## monoclinic La<sub>3</sub>Al<sub>2</sub>Si<sub>4</sub> (space group C2/m)
r2SCAN meta-GGA results
interband ε2 (0.5 eV): 57
interband ε2 (0.75 eV): 45
interband ε2 (1 eV): 30
interband ε2 (1.25 eV): 27
interband ε2 (1.5 eV): 24
interband ε2 (2 eV): 21

## tetragonal Pd<sub>4</sub>Pt<sub>4</sub>In (space group I4/mmm)
r2SCAN meta-GGA results
interband ε2 (0.5 eV): 120
interband ε2 (0.75 eV): 72
interband ε2 (1 eV): 50
interband ε2 (1.25 eV): 35
interband ε2 (1.5 eV): 26
interband ε2 (2 eV): 18

## orthorhombic Y<sub>3</sub>GaC (space group Imma)
r2SCAN meta-GGA results
interband ε2 (0.5 eV): 18
interband ε2 (0.75 eV): 17
interband ε2 (1 eV): 18
interband ε2 (1.25 eV): 20
interband ε2 (1.5 eV): 20
interband ε2 (2 eV): 16

## tetragonal Ni<sub>2</sub>Pd<sub>3</sub>Au (space group P4/mmm)
r2SCAN meta-GGA results
interband ε2 (0.5 eV): 85
interband ε2 (0.75 eV): 42
interband ε2 (1 eV): 35
interband ε2 (1.25 eV): 27
interband ε2 (1.5 eV): 25
interband ε2 (2 eV): 18

## TmH3 (space group P-3c1)
r2SCAN meta-GGA results
interband ε2 (3 eV): 6.8
interband ε2 (5 eV): 6.6

## rhombohedral HgMo<sub>6</sub>S<sub>8</sub> (space group R-3)
r2SCAN meta-GGA results
interband ε2 (0.5 eV): 25
interband ε2 (0.75 eV): 6.8
interband ε2 (1 eV): 5.3
interband ε2 (1.25 eV): 9.4
interband ε2 (1.5 eV): 9.7
interband ε2 (2 eV): 17

## orthorhombic LaMg<sub>14</sub>Al (space group Amm2)
r2SCAN meta-GGA results
interband ε2 (0.5 eV): 148
interband ε2 (0.75 eV): 98
interband ε2 (1 eV): 78
interband ε2 (1.25 eV): 54
interband ε2 (1.5 eV): 34
interband ε2 (2 eV): 16

## cubic ScRhIr<sub>6</sub> (space group Fm-3m)
r2SCAN meta-GGA results
interband ε2 (3 eV): 13
interband ε2 (5 eV): 8.9

## rhombohedral Fe<sub>6</sub>Ga (space group R-3m)
r2SCAN meta-GGA results
interband ε2 (3 eV): 14
interband ε2 (5 eV): 6.0

## CrIr2Zn2 (space group I4/mmm)
r2SCAN meta-GGA results
interband ε2 (0.5 eV): 26
interband ε2 (0.75 eV): 16
interband ε2 (1 eV): 21
interband ε2 (1.25 eV): 27
interband ε2 (1.5 eV): 27
interband ε2 (2 eV): 40

## tetragonal NbVSi<sub>2</sub>As<sub>2</sub> (space group P4mm)
r2SCAN meta-GGA results
interband ε2 (0.5 eV): 32
interband ε2 (0.75 eV): 20
interband ε2 (1 eV): 14
interband ε2 (1.25 eV): 16
interband ε2 (1.5 eV): 18
interband ε2 (2 eV): 19

## cubic Y<sub>2</sub>Rh<sub>6</sub>Si (space group Fm-3m)
r2SCAN meta-GGA results
interband ε2 (3 eV): 13
interband ε2 (5 eV): 8.2